Computed values

## ZnSn5O6 (Cm, monoclinic)
PBEsol results
calculated energy gap: 0.83 eV

## Te2MoO9 (P4/mmm, tetragonal), P = 5 GPa
PBE results
calculated energy gap: 0.00 eV

## Pd3MoW2Si3 (I4mm, tetragonal)
r²SCAN results
calculated energy gap: 0.00 eV

## ordered Cd3P0.5As1.5 (R-3m, rhombohedral)
PBE+D3(BJ) results
calculated energy gap: 0.00 eV

## Sc3BN4 (Amm2, orthorhombic)
PBE results
calculated energy gap: 0.53 eV

## Sc4YN5 (C2/m, monoclinic), -2% equibiaxial strain in (001)
rev-vdW-DF2 results
calculated energy gap: 0.00 eV

## PbSb (I-4m2, tetragonal)
PBEsol results
calculated energy gap: 0.00 eV
experimental value: PbSb (phase not stated): band gap = 0 eV (a metal, no gap)

## TiNb4N5 (I4/mmm, tetragonal), -0.5% equibiaxial strain in (100)
r²SCAN results
calculated energy gap: 0.00 eV